formula, space group, case, functional, remark, net spin on the atom (in its Voronoi cell) [electrons]
monoclinic HfO2, P21/c, "Co on Hf's site, charge 0, spin 5/2, about C1 symmetry, nucleus: Co with 6 O at 1.85 to 2.14 Å, part of the defect and with the most spin", PBEsol on HSE06 geometries, "a lower, rearranged state exists", 3.044
diamond cubic Si, Fd-3m, "Al on Si's site next to interstitial Co, charge 0, spin 1, about C3v symmetry, nucleus: Co with 1 Al at 2.42 Å and 9 Si at 2.47 to 2.77 Å, part of the defect and with the most spin", r2SCAN on HSE06 geometries, -, 1.619
4H-SiC, -, "As_Si–V_C complex, 4H polytype, charge +2, spin 1/2, on the hexagonal site of C and the hexagonal site of Si, about C3v symmetry, nucleus: Si with 4 C at 1.87 to 1.93 Å, 5.33 Å from the atom with the most spin, mean of 6 alike", DD-PBE0 on HSE06 geometries, -, 0.002